Simulation summary

formula & symmetry & case & method & computed HOMO-LUMO gap [eV] \\
\hline
Al$_{2}$GaInP$_{4}$ & P3m1, no. 156 & point defect Si$_{\mathrm{P}}$ (next to 4 Al), doped with 25% silicon & r2SCAN+D3(BJ) & 0.000 \\
WSTe & No. 187 & antimony replacing tellurium, 1-in-8 replacement & PBE+D3(BJ) & 0.000 \\
GeSSe & - & iodine replacing sulfur in a sheet, 1-in-12 replacement & PBEsol & 0.000 \\
In$_4$GaAlN$_6$ & No. 156 & sulfur replacing nitrogen (site 4 of 6), 1-in-18 replacement & PBEsol & 0.000 \\